Simulation summary

With r2SCAN, we obtain for Rh2Sn3Ti3 (P-62m) a calculated energy gap of 0.00 eV.